Simulation summary

Compound; Symmetry; Case; Theory; Remark; Result
reaction Co(Me-amd)2* + H* → Co(Me-amd)* + HMe-amd* on Si-terminated CoSi2(111) precovered with 8.1 H per nm²; -; 1.49 nm² cell, HMe-amd: N,N'-dimethylacetamidine, Me-amd: N,N'-dimethylacetamidinate; optB88-vdW//rev-vdW-DF2; "the same calculation in rev-vdW-DF2 missed its lab check on clean surfaces' barriers; the layer has a lower arrangement that the search missed; the clean surface's cell may differ in width"; energy of the transition state less that on the clean surface, both relative to the gas 0.11 eV
mono-H-terminated Ge(111), one H per top-layer Ge; -; etch step (*Ge)3GeBr + Br2(g) → (*Ge)2GeBr2 + *GeBr (Br2 breaking the Ge-Ge back bond), periodic surface cell, 1.25 nm² in area; r2SCAN+rVV10; "not checked against measurements; a ligand bridges two atoms, which the equation doesn't show; other bonds change too"; reaction energy (from the separated reactants to the product) 0.24 eV
SiO2(0001) (α-quartz, bare, siloxane termination); -; reaction WF6 → WF5* + F* (dissociative adsorption), simulation box cross-sectional area: 1.44 nm2; transition-state theory on r2SCAN+rVV10; "this method missed its lab check on barriers; may be largely strain"; "log10 of the rate of crossing the barrier in s⁻¹ (from the gas at 1 Torr, per free site, 100 °C) -30.4; log10 of the rate of crossing the barrier in s⁻¹ (from the gas at 1 Torr, per free site, 200 °C) -23.8; log10 of the rate of crossing the barrier in s⁻¹ (from the gas at 1 Torr, per free site, 300 °C) -19.5; log10 of the rate of crossing the barrier in s⁻¹ (from the gas at 1 Torr, per free site, 400 °C) -16.4; log10 of the rate constant of crossing the barrier in s⁻¹ (from the adsorbed state, 100 °C) -22.7; log10 of the rate constant of crossing the barrier in s⁻¹ (from the adsorbed state, 200 °C) -15.5"
single Mn adatom at a close-packed step of Al(100); -; -; transition-state theory on r2SCAN+rVV10; "this method missed its lab check on barriers; the adatom is metastable, as it's lower once it enters or rearranges the surface"; "rate per path of hopping on the terrace (25 °C) 12 s⁻¹; rate per path of hopping on the terrace (100 °C) 2600 s⁻¹; rate per path of hopping on the terrace (250 °C) 1.2e+06 s⁻¹; rate per path of hopping on the terrace (400 °C) 3.4e+07 s⁻¹"
H interstitial at SiO2/polar GaN interfaces; -; 1.5 Å into the amorphous SiO2 from interface 1, the Ga face, (0001), of GaN against SiO2, bonded to 1 O at charge +1, bonded to 1 Ga at charge -1; TASK; "one site in one model; shallow levels aren't counted"; "stable charge with the Fermi level at the VBM of GaN 1 e; stable charge with the Fermi level at the CBM of GaN -1 e"
tetragonal P42/nmc Hf0.5Zr0.5O2 with Al substituting 6.25% of the cation sites and Cl substituting 3.12% of the anion sites; -; fully relaxed, single Hf15Zr15Al2O62Cl2 SQS; DFT-LDA; "not checked against measurements; the cell is held, and may deform if free"; mean optical permittivity 5.29
amorphous In-Ga oxide (In:Ga = 3:1); -; "In atom (bonded to 6 O; 2.74 Å from the defect) at interstitial H (charge +1; as a hydroxyl; nearest metals Ga at 2.2 Å, In at 2.6 Å, In at 2.6 Å, In at 2.7 Å and In at 2.7 Å)"; HSE06 on r2SCAN geometries; "such values missed their lab check, which had only other elements; a learned potential made the glass"; quadrupole coupling C_Q of ¹¹⁵In 288 MHz
4H-silicon carbide; -; Ga–Sc complex (Ga_{Si}–Sc_{Si}), 4H polytype, charge -1, spin 1/2, on the hexagonal site of Si and the quasi-cubic site of Si, about Cs symmetry, nucleus: Ga with 4 C at 1.98 to 2.00 Å, part of the defect, 2.0 Å from the atom with the most spin; HSE; -; "quadrupole coupling eQVzz/h of ⁶⁹Ga 17.2 MHz; field-gradient asymmetry η 0.11; net spin on the atom (in its Voronoi cell) 0.003 electrons; net s spin on the atom (in its PAW sphere) -0.005 electrons; net p spin on the atom (in its PAW sphere) -0.002 electrons; net d spin on the atom (in its PAW sphere) 0.013 electrons"
wurtzite GaN; P63mc; Fe on Ga's site next to interstitial Be, in its lowest form at each charge; r²SCAN; not checked against measurements; "transition level above valence band (+1/0) 2.19 eV; pressure coefficient of the transition level's height above the valence band (+1/0) 21 meV/GPa; pressure coefficient of the transition level's depth below the conduction band (+1/0) 15 meV/GPa"
gallium arsenide; -; Ga–S complex (Ga_{As}–S_{As}), charge 0, spin 1/2, about C1 symmetry, nucleus: As with 4 Ga at 2.45 to 2.51 Å, 3.95 Å from the atom with the most spin; PBEsol on HSE06 geometries; sensitive to the k-mesh; net spin on the atom (in its Voronoi cell) 0.058 electrons
Si(100)-(2×1), with one H on each dimer atom; -; band of the bend of SiH bonded to three Si (2 modes per cell) at the reacting site before the step Si-H* + HfCl4 → Si-Cl* + HfHCl3, 1.2 nm² cell; r2SCAN+rVV10; not checked against measurements; infrared intensity (per cell, field normal to the surface) 0.2 km/mol
IrF6/IrSi(011) (b < a < c setting, Si-terminated) with 10.2 H/nm² preadsorbed; -; slab area 1.57 × 10⁻¹⁴ cm² per cell; RPBE//rev-vdW-DF2; the same calculation in rev-vdW-DF2 missed its lab check on clean surfaces; adsorption energy (negative if bound) -2.83 eV
single Pt atom adsorbed on Ag(110); -; -; transition-state theory on PBEsol with r2SCAN+rVV10's prefactor; "the same calculation in r2SCAN+rVV10 missed its lab check on barriers; the adatom is metastable, as it's lower once it enters or rearranges the surface; the prefactor is assumed, and may be tenfold off"; "rate per path of exchange with a surface atom (25 °C) 1.3e+07 s⁻¹; rate per path of exchange with a surface atom (100 °C) 1.4e+08 s⁻¹; rate per path of exchange with a surface atom (250 °C) 2.2e+09 s⁻¹; rate per path of exchange with a surface atom (400 °C) 1e+10 s⁻¹"
wurtzite Al0.67Sc0.33N(0001) capacitor with short-circuited Mo(110) electrodes; -; 8 cation planes thick, ordered alloy with zigzag chains of the rarer cation, bcc Mo strained to fit the film, abrupt single-domain model, polarized from bottom to top, with one N vacancy in the layer of cation plane 5 from the bottom, one per 83 Å², neutral cell, planes counted from the interface that the polarization points away from; r2SCAN+rVV10; not checked against measurements; "mean cation Bader charge in cation plane 7 2.22 e; mean cation Bader charge in cation plane 8 2.01 e"
bare (110)-oriented Mo; -; band of the Mo-O stretch of O bonded to C and Mo (one mode per cell) at the reacting site after the step W(CO)6 → W(CO)5* + CO*, computational cell 1.1 nm² in area; GGA-PBEsol; the product may have lower forms; mean length of the stretching bonds 2.080 Å
AlAs (F-43m) with Ge replacing 1.56% of the Al atoms (3.4×10²⁰ cm⁻³); -; periodic dopants in the neutral charge state, lattice vectors of the r2SCAN-relaxed undoped host, spin-orbit effects omitted; TASK on r2SCAN geometries; not checked against measurements; "shift of the valence band edge on doping (aligned at the host's cores) -0.006 eV; spectral weight kept by the valence band edge 100 %; share of the valence band edge on Ge 0.4 %; spin splitting of the valence band edge (minority minus majority) 0.009 eV; shift of the conduction band edge on doping (aligned at the host's cores) -0.013 eV; spectral weight kept by the conduction band edge 99 %"